DFT results

formula & space group & system & method & formation energy E$_{f}$ [eV] \\
\hline
Y$_{3}$VO$_{7}$ & No. 20 & neutral Vac$_{O}$ (site 1 of 5), supercell size: 44 atoms, reference: pure elements & HSE & 4.1 \\